Relaxed structures from a DFT study of interstitial O near the interface of Al2O3 on cation-terminated In0.5Ga0.5As(001)

They can include metastable forms and reference structures, such as a clean host or a free molecule. Learned potentials proposed many of the starting structures, and made any amorphous part.

A periodic cell (Al58As48Ga28H2In28O99, charge -2), relaxed in r2SCAN:
263
Lattice="11.849 0 0 0 11.7451 0 0.4268 0.5867 31.418" pbc="T T T"
In 6.556 5.62 0.012
In 0.498 0.091 0.116
Ga 9.149 3.157 0.076
O 7.931 10.628 0.133
Ga 2.716 3.31 0.267
In 11.34 6.542 0.317
In 6.135 0.03 0.49
Ga 2.949 9.169 0.885
Ga 8.997 9.283 0.866
As 4.401 4.766 1.529
As 7.665 1.828 1.609
As 10.082 4.728 1.702
As 7.501 7.496 1.651
As 1.693 1.695 1.849
As 1.543 7.457 1.777
As 10.56 10.795 1.914
As 4.455 10.601 2.065
In 11.844 3.293 3.035
In 5.945 3.252 3.06
Ga 9.045 0.461 3.227
Ga 3.054 6.101 3.2
In 0.167 9.145 3.302
Ga 3.029 0.356 3.4
In 6.089 8.893 3.414
Ga 8.53 6.471 3.628
As 1.678 4.607 4.621
As 7.642 10.7 4.585
As 4.465 1.824 4.727
As 10.379 1.878 4.723
As 7.51 4.531 4.738
As 4.24 7.604 4.736
As 10.467 7.593 4.693
O 7.451 7.657 4.755
As 1.693 10.599 4.828
Ga 8.644 8.788 5.835
In 6.064 0.312 6.148
In 6.101 6.287 6.076
In 11.841 0.285 6.228
Ga 8.955 3.205 6.2
Ga 3.059 3.251 6.171
In 0.167 6.114 6.155
Ga 3.002 9.09 6.236
As 10.184 10.489 7.547
As 1.683 1.761 7.628
As 10.336 4.708 7.642
As 4.424 4.763 7.589
As 4.448 10.569 7.636
As 7.618 1.753 7.703
As 1.651 7.633 7.706
As 7.599 7.615 7.789
Ga 3.057 0.293 9.076
Ga 9.029 0.252 9.086
In 11.932 3.221 9.1
In 5.983 3.276 9.067
Ga 3.056 6.145 9.088
In 11.837 9.164 9.05
Ga 9.005 6.166 9.151
In 6.001 9.12 9.168
As 1.657 10.566 10.537
As 10.349 1.743 10.597
As 4.417 1.773 10.561
As 1.668 4.72 10.576
As 7.619 4.695 10.588
As 4.407 7.592 10.599
As 10.37 7.626 10.619
As 7.632 10.579 10.61
In 6.054 0.344 12.025
Ga 3.035 3.245 11.987
Ga 8.994 3.24 12.024
Ga 2.992 9.063 11.966
Ga 8.961 9.062 12.039
In 11.947 0.272 12.061
In 6.051 6.169 12.076
In 11.957 6.168 12.096
As 4.394 10.533 13.352
As 1.663 1.837 13.489
As 7.636 1.833 13.517
As 4.415 4.675 13.494
As 10.32 10.51 13.511
As 10.364 4.665 13.562
As 7.656 7.606 13.599
As 1.676 7.669 13.577
Ga 3.076 0.289 14.743
Ga 8.997 0.311 14.897
Ga 3.062 6.14 14.936
In 5.981 9.162 14.885
In 5.97 3.217 15.009
In 11.939 3.234 15.1
Ga 9.02 6.083 15.07
In 11.805 9.011 15.067
As 1.613 10.719 16.212
As 4.501 1.488 16.333
As 7.464 10.777 16.31
As 4.505 7.585 16.387
As 10.375 1.604 16.507
As 7.646 4.558 16.539
As 1.776 4.727 16.494
As 10.382 7.455 16.693
Ga 2.904 9.072 17.404
Ga 8.762 9.129 17.498
Ga 3.077 2.928 17.622
In 6.42 6.463 17.793
In 0.431 0.501 18.014
Ga 8.885 2.847 18.003
O 1.539 8.013 18.157
In 6.094 0.414 18.264
In 0.49 6.203 18.297
O 7.391 8.175 18.401
O 1.635 2.135 18.587
O 7.866 1.512 18.923
O 4.35 3.343 18.943
H 9.648 3.725 19.032
O 2.825 10.039 19.093
O 8.762 10.183 19.127
O 3.39 6.031 19.511
O 4.352 0.712 19.599
Al 1.374 9.001 19.587
O 5.739 10.254 19.683
O 0.746 4.637 19.766
Al 4.602 4.85 19.784
O 6.092 5.842 19.794
Al 7.237 9.314 19.762
O 11.521 9.347 19.835
O 11.689 11.771 19.954
Al 1.175 2.969 20.068
Al 10.216 10.654 20.122
Al 4.061 10.798 20.142
O 11.812 6.97 20.474
Al 4.401 2.258 20.568
Al 8.042 1.485 20.738
O 11.493 2.512 20.82
O 6.302 2.216 20.892
O 2.291 8.329 20.947
Al 3.124 6.822 20.995
O 9.606 0.503 21.107
O 2.625 2.939 21.086
O 7.224 8.222 21.198
Al 0.484 5.523 21.25
Al 11.035 8.351 21.337
O 4.78 4.034 21.372
Al 6.226 6.724 21.36
O 9.62 9.555 21.412
O 8.596 3.105 21.501
Al 11.459 0.852 21.625
O 3.224 10.625 21.801
Al 10.325 3.292 21.946
Al 6.738 3.698 21.907
O 7.375 11.929 21.902
O 2.151 5.668 21.991
O 4.578 6.936 21.982
O 4.335 1.207 22.166
O 10.984 4.918 22.235
O 1.283 0.93 22.38
Al 3.097 4.086 22.433
O 6.953 5.447 22.36
O 9.926 7.399 22.467
Al 8.525 8.56 22.494
O 0.369 9.055 22.521
Al 2.187 9.255 22.469
Al 6.016 1.089 22.598
Al 9.016 11.49 22.792
Al 2.906 12.114 22.814
O 10.9 11.44 23.012
O 11.043 2.324 23.251
O 6.549 2.696 23.349
Al 10.298 6.038 23.496
O 1.633 3.748 23.601
O 2.911 8.103 23.63
O 4.188 4.749 23.697
O 8.58 9.969 23.664
Al 1.071 2.06 23.79
Al 3.833 6.56 23.812
O 7.643 7.689 23.827
Al 11.835 10.226 23.817
O 8.875 1.163 23.929
Al 7.277 5.998 24.054
O 1.819 10.333 24.068
O 8.967 5.178 24.237
O 2.829 1.288 24.353
O 11.778 6.359 24.438
O 6.208 12.196 24.358
Al 7.369 1.768 24.582
Al 1.206 5.105 24.728
O 5.324 6.824 24.71
Al 10.338 1.676 24.905
Al 8.203 8.939 25.093
Al 2.427 8.978 25.098
O 12.12 1.429 25.223
Al 5.064 4.616 25.24
O 6.817 4.777 25.244
O 2.65 5.948 25.238
O 11.045 9.551 25.229
O 6.382 9.542 25.373
O 9.504 7.56 25.553
Al 8.562 4.139 25.713
Al 11.427 7.764 25.715
O 10.273 3.359 25.786
Al 6.115 11.221 25.845
Al 3.726 1.442 25.883
Al 5.426 8.161 25.89
O 7.869 2.513 26.033
O 4.659 3.002 25.956
O 1.268 8.31 26.211
O 3.754 8.743 26.21
O 9.773 0.491 26.263
O 1.067 4.287 26.301
O 4.601 11.779 26.515
O 8.613 9.701 26.682
Al 10.309 10.502 26.698
Al 0.775 1.026 26.831
O 4.545 5.346 26.88
Al 2.642 5.092 27.023
O 2.426 1.469 27.115
Al 11.454 3.648 27.102
O 11.165 6.55 27.056
Al 9.399 6.651 27.064
O 6.596 7.462 27.063
O 12.13 11.153 27.056
O 8.727 5.051 27.247
O 6.981 12.045 27.194
Al 8.487 1.286 27.375
Al 2.628 8.079 27.601
Al 4.877 3.645 27.737
O 11.575 2.037 27.851
O 1.933 6.44 27.975
Al 7.644 8.846 28.032
Al 5.617 6.328 28.119
O 3.13 3.79 28.197
O 10.844 9.433 28.19
O 4.941 2.064 28.448
O 4.187 7.542 28.399
O 6.049 9.698 28.402
Al 5.455 12.072 28.365
O 8.719 2.674 28.502
O 6.262 4.615 28.464
Al 12.125 6.192 28.47
O 8.875 7.477 28.462
Al 0.402 10.371 28.609
Al 8.003 4.228 28.72
O 11.789 4.472 28.688
O 1.998 9.5 28.683
Al 3.111 1.923 28.762
O 9.295 12.067 28.82
O 3.742 11.872 29.128
Al 10.683 1.327 29.252
Al 5.213 8.553 29.427
Al 10.006 8.48 29.465
O 8.453 9.53 29.494
O 6.215 7.109 29.721
O 11.429 7.174 29.682
O 11.825 11.712 29.723
Al 3.05 10.456 29.777
Al 8.129 11.189 29.807
O 6.55 12.004 29.832
O 1.739 2.092 29.896
Al 0.679 3.512 30.037
O 8.34 4.758 30.407
O 10.936 2.629 30.534
O 4.21 9.368 30.584
H 4.152 3.212 30.699
O 1.555 4.633 31.041
O 10.482 8.845 31.164
O 2.172 10.769 31.255

A periodic cell (Al58As48Ga28H2In28O99, charge -2), relaxed in r2SCAN:
263
Lattice="11.849 0 0 0 11.7451 0 0.4268 0.5867 31.418" pbc="T T T"
In 6.54 5.66 0.03
In 0.54 0.12 0.083
Ga 9.022 3.118 0.078
O 7.865 10.579 0.139
Ga 2.694 3.332 0.272
In 11.443 6.646 0.303
In 6.188 0.168 0.456
Ga 2.923 9.155 0.874
Ga 8.972 9.28 0.871
As 4.395 4.773 1.52
As 10.263 4.697 1.611
As 7.754 1.791 1.69
As 7.561 7.459 1.784
As 10.605 10.784 1.772
As 1.734 1.677 1.858
As 1.543 7.511 1.886
As 4.46 10.65 1.944
In 5.996 3.253 2.987
In 0.065 3.246 3.104
Ga 3.099 6.096 3.192
Ga 8.915 6.005 3.255
In 5.959 8.949 3.259
Ga 3.106 0.344 3.411
In 11.883 9.236 3.428
Ga 9.474 11.69 3.705
As 1.725 4.621 4.645
As 10.342 7.464 4.638
As 4.527 1.847 4.705
As 7.511 4.608 4.703
As 7.511 10.516 4.658
As 10.394 1.936 4.784
As 4.376 7.549 4.759
As 1.829 10.557 4.811
O 10.514 10.521 4.852
Ga 9.313 9.373 5.886
In 11.829 0.157 6.124
In 0.12 6.091 6.126
In 6.022 0.277 6.17
Ga 3.069 3.2 6.171
Ga 8.939 3.257 6.204
In 6.078 6.179 6.23
Ga 3.108 9.076 6.233
As 1.687 1.693 7.593
As 4.423 4.686 7.64
As 1.676 7.603 7.648
As 7.746 7.705 7.561
As 7.633 1.718 7.679
As 10.345 4.685 7.669
As 4.468 10.541 7.697
As 10.339 10.575 7.836
Ga 3.058 0.287 9.084
In 6.016 3.212 9.101
In 11.96 3.167 9.07
Ga 3.054 6.136 9.089
Ga 8.947 6.185 9.062
In 6.088 9.016 9.08
Ga 8.967 0.278 9.211
In 11.936 9.043 9.167
As 4.419 1.745 10.583
As 10.364 1.754 10.629
As 1.668 4.692 10.562
As 7.631 4.696 10.57
As 4.435 7.583 10.57
As 10.335 7.56 10.623
As 7.592 10.523 10.632
As 1.692 10.557 10.578
In 6.038 0.306 12.049
Ga 3.039 3.235 11.989
Ga 9 3.253 12.032
Ga 3.031 9.045 11.972
Ga 8.973 9.043 12.045
In 11.946 0.25 12.079
In 6.048 6.146 12.063
In 11.949 6.125 12.093
As 4.397 10.506 13.389
As 1.667 1.824 13.493
As 7.639 1.818 13.506
As 4.418 4.661 13.496
As 10.321 10.49 13.521
As 10.367 4.648 13.586
As 1.68 7.644 13.556
As 7.657 7.582 13.594
Ga 3.073 0.277 14.753
Ga 8.999 0.302 14.895
Ga 3.061 6.126 14.933
In 5.998 9.137 14.899
In 5.975 3.2 15.005
In 11.944 3.212 15.112
Ga 9.02 6.074 15.076
In 11.818 8.988 15.061
As 1.609 10.708 16.214
As 4.5 1.48 16.336
As 7.468 10.771 16.312
As 4.503 7.569 16.39
As 10.374 1.588 16.513
As 7.645 4.546 16.539
As 1.777 4.718 16.494
As 10.385 7.447 16.694
Ga 2.908 9.066 17.404
Ga 8.769 9.126 17.499
Ga 3.078 2.923 17.624
In 6.424 6.455 17.791
In 0.434 0.492 18.019
Ga 8.885 2.841 18.003
O 1.54 8.009 18.155
In 6.094 0.41 18.265
In 0.492 6.199 18.294
O 7.393 8.172 18.397
O 1.633 2.131 18.589
O 7.861 1.511 18.925
O 4.349 3.342 18.944
H 9.651 3.717 19.031
O 2.825 10.039 19.089
O 8.761 10.183 19.126
O 3.387 6.03 19.509
O 4.351 0.713 19.602
Al 1.371 9 19.582
O 5.737 10.254 19.678
O 0.743 4.637 19.766
Al 4.599 4.851 19.782
O 6.09 5.842 19.792
Al 7.235 9.312 19.756
O 11.519 9.349 19.829
O 11.688 11.773 19.961
Al 1.172 2.97 20.068
Al 10.214 10.658 20.122
Al 4.059 10.8 20.14
O 11.813 6.974 20.473
Al 4.398 2.259 20.57
Al 8.037 1.489 20.74
O 11.489 2.516 20.822
O 6.298 2.22 20.895
O 2.289 8.332 20.943
Al 3.121 6.824 20.991
O 9.601 0.507 21.106
O 2.622 2.942 21.085
Al 0.481 5.526 21.249
O 7.222 8.224 21.194
Al 11.034 8.355 21.333
O 4.776 4.038 21.373
Al 6.224 6.728 21.357
O 9.621 9.558 21.41
O 8.592 3.11 21.501
Al 11.455 0.857 21.626
O 3.221 10.631 21.797
Al 10.321 3.297 21.946
Al 6.735 3.703 21.908
O 7.371 11.936 21.907
O 2.149 5.673 21.989
O 4.575 6.941 21.977
O 4.33 1.213 22.17
O 10.98 4.923 22.233
O 1.278 0.937 22.383
Al 3.095 4.09 22.431
O 6.949 5.453 22.358
O 9.923 7.404 22.462
Al 8.524 8.565 22.489
O 0.368 9.062 22.517
Al 2.185 9.261 22.462
Al 6.012 1.095 22.603
Al 9.013 11.499 22.793
Al 2.9 12.117 22.818
O 10.897 11.447 23.011
O 11.036 2.332 23.254
O 6.547 2.702 23.352
Al 10.294 6.044 23.493
O 1.63 3.755 23.599
O 2.91 8.112 23.624
O 4.186 4.756 23.694
O 8.579 9.975 23.659
Al 1.065 2.068 23.791
Al 3.831 6.567 23.806
O 7.639 7.698 23.824
Al 11.835 10.234 23.811
O 8.872 1.165 23.937
Al 7.273 6.007 24.051
O 1.821 10.344 24.06
O 8.963 5.187 24.235
O 6.201 0.459 24.362
O 2.823 1.294 24.357
O 11.776 6.368 24.433
Al 7.365 1.773 24.587
Al 1.202 5.114 24.723
O 5.323 6.834 24.702
Al 10.331 1.69 24.913
Al 8.202 8.949 25.087
Al 2.429 8.989 25.09
O 12.114 1.449 25.228
Al 5.061 4.623 25.236
O 6.813 4.787 25.242
O 2.647 5.957 25.23
O 11.044 9.562 25.224
O 6.381 9.554 25.371
O 9.506 7.57 25.542
Al 8.556 4.15 25.711
Al 11.429 7.775 25.706
O 10.268 3.374 25.788
Al 3.718 1.454 25.886
Al 5.427 8.17 25.881
Al 6.109 11.231 25.851
O 7.867 2.525 26.034
O 4.653 3.013 25.956
O 1.27 8.321 26.202
O 3.756 8.754 26.201
O 9.77 0.507 26.279
O 1.062 4.301 26.299
O 4.596 11.794 26.523
O 8.615 9.71 26.674
Al 10.308 10.514 26.691
Al 0.766 1.044 26.836
O 4.543 5.361 26.872
Al 2.641 5.106 27.013
O 12.133 11.164 27.037
O 2.418 1.488 27.119
Al 11.45 3.665 27.102
O 11.167 6.568 27.052
Al 9.402 6.663 27.053
O 6.598 7.473 27.057
O 8.723 5.069 27.239
O 6.976 12.061 27.192
Al 8.478 1.306 27.391
Al 2.632 8.092 27.591
Al 4.873 3.666 27.734
O 11.564 2.056 27.857
O 1.94 6.455 27.966
Al 7.647 8.854 28.023
Al 5.616 6.346 28.116
O 3.125 3.811 28.194
O 10.845 9.453 28.189
O 4.193 7.555 28.392
O 6.055 9.711 28.396
Al 5.449 12.101 28.363
O 4.933 2.088 28.45
O 8.688 2.702 28.511
O 6.253 4.639 28.465
Al 12.133 6.213 28.463
O 8.883 7.485 28.453
Al 0.41 10.387 28.591
Al 7.995 4.265 28.72
O 11.781 4.497 28.686
O 2.005 9.515 28.665
Al 3.103 1.952 28.762
O 9.281 12.095 28.849
O 3.733 11.899 29.134
Al 10.682 1.34 29.265
Al 5.216 8.571 29.42
Al 10.007 8.488 29.457
O 8.458 9.539 29.478
O 6.223 7.135 29.722
O 11.473 7.216 29.678
O 11.84 11.731 29.7
Al 3.056 10.467 29.765
Al 8.107 11.187 29.809
O 6.544 12.029 29.821
O 1.723 2.127 29.893
Al 0.644 3.537 30.045
O 8.34 4.828 30.396
O 10.906 2.663 30.537
O 4.203 9.37 30.574
H 4.116 3.243 30.683
O 1.518 4.648 31.064
O 10.431 8.806 31.174
O 2.162 10.762 31.236

A periodic cell (Al58As48Ga28H2In28O99), relaxed in r2SCAN:
263
Lattice="11.849 0 0 0 11.7451 0 0.4268 0.5867 31.418" pbc="T T T"
Ga 9.117 3.198 0.033
In 0.458 0.12 0.053
O 7.858 10.607 0.133
Ga 2.669 3.329 0.235
In 11.435 6.632 0.271
In 6.113 0.085 0.435
Ga 2.895 9.186 0.849
Ga 8.973 9.297 0.846
As 7.602 1.94 1.522
As 4.374 4.792 1.492
As 10.284 4.715 1.648
As 7.569 7.453 1.743
As 1.678 1.679 1.812
As 1.529 7.507 1.85
As 10.534 10.809 1.883
As 4.409 10.649 1.997
Ga 8.971 0.538 3.033
In 0.052 3.213 3.135
In 5.9 3.32 3.058
Ga 3.094 6.103 3.186
In 5.966 8.909 3.217
Ga 8.907 6.043 3.25
Ga 2.984 0.36 3.393
In 11.893 9.145 3.355
As 7.409 10.847 4.311
As 1.703 4.634 4.635
As 10.291 1.815 4.688
As 4.409 1.865 4.693
As 7.534 4.609 4.696
As 10.344 7.503 4.698
As 4.346 7.583 4.745
As 1.693 10.547 4.807
O 8.709 10.329 5.37
In 5.952 0.334 6.118
In 0.136 6.088 6.141
In 11.848 0.268 6.169
Ga 3.022 3.235 6.179
Ga 8.943 3.201 6.187
In 5.996 6.117 6.176
Ga 3.041 9.077 6.242
Ga 9.198 8.893 6.381
As 1.672 1.724 7.618
As 7.643 1.661 7.638
As 10.35 4.651 7.633
As 4.451 10.546 7.642
As 4.426 4.64 7.659
As 1.7 7.565 7.665
As 7.6 7.561 7.681
As 10.464 10.485 7.783
Ga 9.014 0.205 9.133
Ga 3.063 0.27 9.088
In 6.052 3.16 9.101
In 11.943 3.18 9.119
Ga 3.079 6.11 9.111
Ga 9 6.105 9.115
In 6.025 9.075 9.137
In 0.181 9.024 9.223
As 4.427 1.728 10.57
As 10.36 1.699 10.598
As 1.681 4.686 10.573
As 7.638 4.657 10.577
As 10.362 7.549 10.609
As 4.443 7.561 10.586
As 7.633 10.517 10.606
As 1.739 10.558 10.613
In 6.062 0.295 12.043
Ga 3.051 3.219 12
Ga 9.013 3.208 12.032
Ga 3.058 9.03 12.011
Ga 8.985 9.015 12.048
In 11.957 0.242 12.094
In 6.069 6.127 12.083
In 11.962 6.115 12.117
As 4.434 10.495 13.392
As 1.679 1.815 13.493
As 7.646 1.802 13.506
As 4.43 4.646 13.494
As 10.332 10.469 13.51
As 10.377 4.619 13.572
As 1.689 7.638 13.565
As 7.672 7.569 13.592
Ga 3.094 12.013 14.754
Ga 9.011 0.283 14.895
Ga 3.075 6.115 14.94
In 6.02 9.126 14.92
In 5.986 3.19 15.018
In 11.955 3.202 15.125
Ga 9.038 6.055 15.076
In 11.827 8.984 15.08
As 1.625 10.704 16.209
As 4.511 1.47 16.338
As 7.483 10.767 16.314
As 4.514 7.557 16.391
As 10.385 1.569 16.505
As 7.661 4.539 16.535
As 1.786 4.713 16.492
As 10.394 7.433 16.692
Ga 2.919 9.059 17.408
Ga 8.781 9.119 17.502
Ga 3.085 2.915 17.625
In 6.44 6.447 17.795
In 0.448 0.482 18.026
Ga 8.898 2.821 18.002
O 1.539 8.013 18.146
In 6.099 0.403 18.28
In 0.511 6.197 18.302
O 7.397 8.172 18.389
O 1.635 2.131 18.58
O 7.866 1.504 18.922
O 4.354 3.345 18.936
H 9.671 3.706 19.015
O 2.829 10.036 19.083
O 8.765 10.181 19.121
O 3.384 6.035 19.503
O 4.349 0.716 19.594
Al 1.369 8.999 19.58
O 5.744 10.264 19.663
O 0.75 4.638 19.76
Al 4.596 4.853 19.778
O 6.088 5.845 19.787
Al 7.239 9.313 19.752
O 11.516 9.349 19.82
O 11.689 11.774 19.959
Al 1.174 2.968 20.064
Al 10.214 10.66 20.122
Al 4.059 10.802 20.138
O 11.82 6.976 20.466
Al 4.399 2.261 20.568
Al 8.039 1.491 20.741
O 11.49 2.517 20.81
O 6.3 2.219 20.89
O 2.289 8.336 20.94
Al 3.124 6.83 20.987
O 9.603 0.509 21.108
O 2.625 2.945 21.079
Al 0.49 5.528 21.244
O 7.223 8.229 21.189
Al 11.033 8.357 21.328
O 4.779 4.04 21.366
Al 6.226 6.732 21.352
O 9.621 9.563 21.41
O 8.593 3.115 21.491
Al 11.452 0.863 21.629
O 3.222 10.633 21.792
Al 10.322 3.301 21.932
Al 6.735 3.707 21.899
O 7.371 11.939 21.91
O 2.155 5.677 21.987
O 4.578 6.947 21.976
O 4.331 1.215 22.165
O 10.988 4.923 22.224
O 6.954 5.456 22.349
O 1.278 0.938 22.379
Al 3.099 4.092 22.427
O 9.921 7.406 22.458
Al 8.523 8.571 22.487
O 0.365 9.069 22.513
Al 2.183 9.264 22.459
Al 6.012 1.104 22.599
Al 9.007 11.506 22.797
Al 2.901 12.12 22.811
O 10.889 11.459 23.025
O 11.037 2.33 23.238
O 6.547 2.713 23.349
Al 10.305 6.044 23.477
O 1.632 3.76 23.596
O 2.908 8.114 23.624
O 4.186 4.763 23.688
O 8.574 9.98 23.662
Al 1.07 2.072 23.783
Al 3.831 6.572 23.792
O 7.628 7.703 23.821
Al 11.833 10.24 23.809
O 8.859 1.181 23.942
Al 7.294 6.005 24.035
O 1.818 10.349 24.059
O 8.974 5.191 24.224
O 2.824 1.301 24.349
O 6.192 0.474 24.365
O 11.778 6.373 24.428
Al 7.353 1.791 24.594
Al 1.209 5.12 24.716
O 5.307 6.822 24.72
Al 10.337 1.687 24.888
Al 2.427 8.995 25.087
Al 8.195 8.953 25.086
O 12.116 1.458 25.223
Al 5.063 4.659 25.232
O 6.823 4.797 25.238
O 2.654 5.955 25.24
O 11.043 9.568 25.227
O 6.373 9.556 25.378
O 9.495 7.579 25.54
Al 8.56 4.153 25.692
Al 11.426 7.782 25.692
O 10.26 3.368 25.767
Al 6.097 11.236 25.84
Al 3.716 1.472 25.873
Al 5.416 8.17 25.88
O 4.651 3.034 25.956
O 7.85 2.534 26.06
O 1.267 8.325 26.201
O 3.75 8.767 26.208
O 9.768 0.509 26.267
O 1.058 4.313 26.297
O 4.591 11.81 26.529
O 8.607 9.712 26.685
Al 10.303 10.516 26.687
Al 0.761 1.057 26.832
O 4.551 5.369 26.893
Al 2.639 5.116 27.01
O 11.16 6.582 27.044
Al 9.396 6.668 27.043
O 2.416 1.499 27.113
Al 11.44 3.677 27.076
O 6.586 7.484 27.071
O 12.116 11.183 27.053
O 8.744 5.057 27.231
O 6.964 12.061 27.191
Al 8.475 1.287 27.358
Al 2.616 8.105 27.586
Al 4.877 3.671 27.727
O 11.569 2.08 27.857
O 1.935 6.462 27.973
Al 7.639 8.85 28.024
Al 5.613 6.344 28.116
O 3.123 3.82 28.201
O 10.83 9.464 28.204
Al 5.428 12.107 28.339
Al 12.125 6.22 28.443
O 4.178 7.568 28.401
O 6.06 9.722 28.427
O 4.932 2.097 28.458
O 8.822 2.682 28.524
O 6.285 4.624 28.462
O 8.875 7.478 28.454
Al 12.222 10.426 28.612
Al 3.1 1.96 28.748
Al 8.033 4.24 28.691
O 11.766 4.507 28.673
O 1.969 9.532 28.676
O 9.24 12.065 28.818
O 3.724 11.907 29.134
Al 10.568 1.428 29.213
Al 5.199 8.577 29.423
Al 9.997 8.487 29.453
O 8.44 9.514 29.514
O 6.198 7.131 29.732
O 11.444 7.198 29.676
O 11.753 11.785 29.707
Al 3.03 10.481 29.75
Al 8.08 11.171 29.786
O 6.521 12.032 29.817
O 1.736 2.137 29.905
Al 0.659 3.545 30.002
O 8.363 4.818 30.378
O 10.906 2.697 30.548
O 4.181 9.388 30.581
H 4.14 3.258 30.694
O 1.502 4.663 31.051
O 10.454 8.826 31.176
O 2.126 10.783 31.226
In 6.973 6.236 31.414
